## (001) PtSi surface (space group Pnma), outer planes as cut: Pt/Pt/Si/Si at depths of 0.0/0.7/1.3/2.3 Å, axes: 5.7 × 3.6 × 6.0 Å
optB88-vdW//rev-vdW-DF2 results
remark: not checked against measurements
work function Φ: 5.2 eV
expt.: PtSi (Pnma): work function = 5.4 eV (approximate mid-value of reported values)

## (111) BaF$_{2}$ surface (space group Fm$\bar{3}$m), CaF2-type, 17.9 Å slab with two fluorine-terminated surfaces, cut across a 1.79 Å interplanar gap, relaxed in a 1×1 surface unit cell
r2SCAN results
remark: on a k-mesh that may miss the band edges
calculated slab E$_{g}$ (incl. surface states): 7.01 eV